Computed values

r2SCAN gives a near-interface O vacancy with 2 N substituted for 2 O beside it, for amorphous HfO₂ on amorphous InGa₃Zn₂O₈ (within non-crystalline HfO₂, 0.2 Å from interface no. 1) (remark: one site in one model; the glass itself may hold the carrier; includes a wider rearrangement of the stack; the defect moves or rebonds away from this site; a nearby site is lower; a lower state of another sort isn't counted; the same calculation in HSE06 missed its lab check) a (+5/+3) charge transition level above the a-InGa₃Zn₂O₈ VBM of 0.52 eV.